First-principles data

According to harmonic transition-state theory on RPBE//rev-vdW-DF2, Al(CH3)2F(ads) → Al(CH3)2(ads) + F(ads) on the Mo(110) surface (remark: a pose with a barely broken bond is lower) has a log10 of the forward rate constant in s⁻¹ (200 °C) of 7.2, a log10 of the forward rate constant in s⁻¹ (300 °C) of 8.3 and a log10 of the forward rate constant in s⁻¹ (400 °C) of 9.0.
At the harmonic transition-state theory on rev-vdW-DF2 level, Ru(PF2)(PF3)* dissociation into Ru(PF2)* and PF3* on Ru(0001) (remark: this method missed its lab check on barriers) shows a log10 of the forward rate constant in s⁻¹ (200 °C) of 10.0, a log10 of the forward rate constant in s⁻¹ (300 °C) of 10.5, a log10 of the forward rate constant in s⁻¹ (400 °C) of 10.9 and a log10 of the backward rate constant in s⁻¹ (300 °C, per site at unit coverages) of 10.2.
According to harmonic transition-state theory on r2SCAN+rVV10//rev-vdW-DF2, the reaction SiClF2* → SiClF* + F* on Si-terminated PtSi(011) (axes b < a < c) (remark: the same calculation in rev-vdW-DF2 missed its lab check on barriers) has a log10 of the forward rate constant in s⁻¹ (200 °C) of 4.9, a log10 of the forward rate constant in s⁻¹ (300 °C) of 6.3, a log10 of the forward rate constant in s⁻¹ (400 °C) of 7.2 and a log10 of the backward rate constant in s⁻¹ (300 °C, per site at unit coverages) of 4.8.
At the harmonic transition-state theory on r2SCAN+rVV10//rev-vdW-DF2 level, surface decomposition of SiBrCl2* to SiBrCl* + Cl* on the Si termination of TiSi2(111) in the C54 phase (remark: the same calculation in rev-vdW-DF2 missed its lab check on barriers) shows a log10 of the forward rate constant in s⁻¹ (200 °C) of 10.3, a log10 of the forward rate constant in s⁻¹ (300 °C) of 10.7, a log10 of the forward rate constant in s⁻¹ (400 °C) of 11.0 and a log10 of the backward rate constant in s⁻¹ (300 °C, per site at unit coverages) of 11.1.
At the harmonic transition-state theory on RPBE//rev-vdW-DF2 level, the formation of Ta(HBr)NBr* from Ta(NH)Br2* on the N-terminated (10-11) facet of ε-phase TaN (remark: only an estimate, as no saddle converged) shows a log10 of the forward rate constant in s⁻¹ (200 °C) of -11.0, a log10 of the forward rate constant in s⁻¹ (300 °C) of -6.6, a log10 of the forward rate constant in s⁻¹ (400 °C) of -3.6 and a log10 of the backward rate constant in s⁻¹ (300 °C) of 10.9.
According to harmonic transition-state theory on optB88-vdW//rev-vdW-DF2, the dissociation of SiClN(C(CH3)(NCH3))(CH3)* into SiN(C(CH3)(NCH3))(CH3)* and Cl* on Ru/Si-terminated RuSi(110) (CsCl structure) (remark: the same calculation in rev-vdW-DF2 missed its lab check on barriers; the surface itself rearranges) has a log10 of the forward rate constant in s⁻¹ (200 °C) of 1.9, a log10 of the forward rate constant in s⁻¹ (300 °C) of 3.8 and a log10 of the forward rate constant in s⁻¹ (400 °C) of 5.1.
According to harmonic transition-state theory on rev-vdW-DF2, the surface dissociation step O2(ad) → 2 O(ad) on rhodium(211) with a pre-existing oxygen coverage of 16.9 atoms per nm² (1.07 nm² surface supercell) (remark: this method missed its lab check on clean surfaces' barriers; the surface itself rearranges; the layer rearranges into a higher form than its reference, and a lower one may exist; the layer has a lower arrangement that the search missed; may include a further rebuilding of the surface; the layer is metastable) has a log10 of the forward rate constant in s⁻¹ (200 °C) of 8.6, a log10 of the forward rate constant in s⁻¹ (300 °C) of 9.4 and a log10 of the forward rate constant in s⁻¹ (400 °C) of 10.0.
At the harmonic transition-state theory on RPBE//rev-vdW-DF2 level, the reaction SiBrCl2* → SiCl2* + Br* on Si-terminated NbSi2(10-12) shows a log10 of the forward rate constant in s⁻¹ (200 °C) of 10.9, a log10 of the forward rate constant in s⁻¹ (300 °C) of 11.2, a log10 of the forward rate constant in s⁻¹ (400 °C) of 11.4 and a log10 of the backward rate constant in s⁻¹ (300 °C, per site at unit coverages) of 7.0.
At the harmonic transition-state theory on r2SCAN+rVV10//rev-vdW-DF2 level, *CH3N(C)CH2CH(CH3)O + *O → *CH3N(C)CH2CH(CH2)O + *OH on Ni(111) (remark: the same calculation in rev-vdW-DF2 missed its lab check on barriers) shows a log10 of the forward rate constant in s⁻¹ (200 °C, per site at unit coverages) of -3.9, a log10 of the forward rate constant in s⁻¹ (300 °C, per site at unit coverages) of -1.0, a log10 of the forward rate constant in s⁻¹ (400 °C, per site at unit coverages) of 1.1 and a log10 of the backward rate constant in s⁻¹ (300 °C, per site at unit coverages) of 4.3.
According to harmonic transition-state theory on rev-vdW-DF2, the reaction Ir(EtCp)(cod)* → Ir(cod)* + (EtCp)* on Ir(111) precovered with 3.7 NH per nm² (1.61 nm² cell, cod: 1,5-cyclooctadiene) (remark: this method missed its lab check on clean surfaces' barriers; the search may have missed a lower arrangement of the layer; the saddle is mainly another motion than the bond's breaking; may be too fast, as any rise to the separated fragments isn't counted) has a log10 of the forward rate constant in s⁻¹ (200 °C) of -0.8, a log10 of the forward rate constant in s⁻¹ (300 °C) of 1.6 and a log10 of the forward rate constant in s⁻¹ (400 °C) of 3.4.
At the harmonic transition-state theory on RPBE//rev-vdW-DF2 level, the reaction BN* → B* + N* on Si-terminated MnP-type RhSi(011) (axes b < a < c) shows a log10 of the forward rate constant in s⁻¹ (200 °C) of -16.1, a log10 of the forward rate constant in s⁻¹ (300 °C) of -11.0, a log10 of the forward rate constant in s⁻¹ (400 °C) of -7.5 and a log10 of the backward rate constant in s⁻¹ (300 °C, per site at unit coverages) of 6.4.
At the harmonic transition-state theory on r2SCAN+rVV10//rev-vdW-DF2 level, *CH3NH → *CH3N + *H on Al3Ti(110) (Al-terminated) (remark: the same calculation in rev-vdW-DF2 missed its lab check on barriers) shows a log10 of the forward rate constant in s⁻¹ (200 °C) of 4.9, a log10 of the forward rate constant in s⁻¹ (300 °C) of 6.3, a log10 of the forward rate constant in s⁻¹ (400 °C) of 7.3 and a log10 of the backward rate constant in s⁻¹ (300 °C, per site at unit coverages) of 4.7.
According to harmonic transition-state theory on rev-vdW-DF2, *CH2C → *CHC + *H on RuAl(100) (Al-terminated) (remark: this method missed its lab check on barriers) has a log10 of the forward rate constant in s⁻¹ (200 °C) of 5.6, a log10 of the forward rate constant in s⁻¹ (300 °C) of 6.8, a log10 of the forward rate constant in s⁻¹ (400 °C) of 7.7 and a log10 of the backward rate constant in s⁻¹ (300 °C, per site at unit coverages) of 7.1.
According to harmonic transition-state theory on RPBE//rev-vdW-DF2, the reaction chain-C6* → CCCC* + C2* on Si-terminated tetragonal MoSi2(112) (chain-C6: a chain of bare carbon atoms) has a log10 of the forward rate constant in s⁻¹ (200 °C) of -9.7, a log10 of the forward rate constant in s⁻¹ (300 °C) of -5.5, a log10 of the forward rate constant in s⁻¹ (400 °C) of -2.5 and a log10 of the backward rate constant in s⁻¹ (300 °C, per site at unit coverages) of 3.3.
At the harmonic transition-state theory on optB88-vdW//rev-vdW-DF2 level, the reaction CH3NC(CH3)NCH2O* → CH3NC(CH3)NCHO* + H* on Cu(111) (remark: the same calculation in rev-vdW-DF2 missed its lab check on barriers) shows a log10 of the forward rate constant in s⁻¹ (200 °C) of 5.6, a log10 of the forward rate constant in s⁻¹ (300 °C) of 7.0, a log10 of the forward rate constant in s⁻¹ (400 °C) of 7.9 and a log10 of the backward rate constant in s⁻¹ (300 °C, per site at unit coverages) of 2.9.
At the harmonic transition-state theory on rev-vdW-DF2 level, CH3CH2CH* → CH3CH2C* + H* on Si-terminated TiSi(210) (b < c < a) (remark: this method missed its lab check on barriers) shows a log10 of the forward rate constant in s⁻¹ (200 °C) of 4.8, a log10 of the forward rate constant in s⁻¹ (300 °C) of 6.3, a log10 of the forward rate constant in s⁻¹ (400 °C) of 7.4 and a log10 of the backward rate constant in s⁻¹ (300 °C, per site at unit coverages) of 8.8.
According to harmonic transition-state theory on r2SCAN+rVV10//rev-vdW-DF2, the reaction Ni(cyclo[C(CHCH3)CHCHCHCH])(EtCp)* → Ni(EtCp)* + cyclo[C(CHCH3)CHCHCHCH]* on Ni/Si-terminated NiSi(111) (remark: the same calculation in rev-vdW-DF2 missed its lab check on barriers; the barrier may be far too high, as the path may not begin at the reactant's lowest pose) has a log10 of the forward rate constant in s⁻¹ (200 °C) of 7.1, a log10 of the forward rate constant in s⁻¹ (300 °C) of 8.4, a log10 of the forward rate constant in s⁻¹ (400 °C) of 9.3 and a log10 of the backward rate constant in s⁻¹ (300 °C, per site at unit coverages) of -2.7.
According to harmonic transition-state theory on r2SCAN+rVV10//rev-vdW-DF2, the reaction Ni(Me-amd)2* + H* → Ni(Me-amd)* + HMe-amd* on Si-terminated NiSi2(111) (HMe-amd: N,N'-dimethylacetamidine, Me-amd: N,N'-dimethylacetamidinate) (remark: the same calculation in rev-vdW-DF2 missed its lab check on barriers; the saddle is only one stage's, and another may be higher; DFT didn't follow the whole path) has a log10 of the forward rate constant in s⁻¹ (200 °C, per site at unit coverages) of -1.9, a log10 of the forward rate constant in s⁻¹ (300 °C, per site at unit coverages) of 0.7, a log10 of the forward rate constant in s⁻¹ (400 °C, per site at unit coverages) of 2.5 and a log10 of the backward rate constant in s⁻¹ (300 °C, per site at unit coverages) of -4.4.
According to harmonic transition-state theory on optB88-vdW//rev-vdW-DF2, *CH3C(C)CH2 → *CH2C(C)CH2 + *H on Al3Ta(110) (Al-terminated) (remark: the same calculation in rev-vdW-DF2 missed its lab check on barriers) has a log10 of the forward rate constant in s⁻¹ (200 °C) of 0.8, a log10 of the forward rate constant in s⁻¹ (300 °C) of 2.9, a log10 of the forward rate constant in s⁻¹ (400 °C) of 4.5 and a log10 of the backward rate constant in s⁻¹ (300 °C, per site at unit coverages) of 6.1.